DFT results

## rhombohedral ErSiO (space group R$\bar{3}$m)
HSE06 results
remark: without spin-orbit coupling
minimum direct CB1–CB2 splitting near the CBM (HSE06, up to 5 eV): 0.57 eV

## langasite-type strontium tantalum gallium silicate
r2SCAN results
theoretical direct band gap: 4.74 eV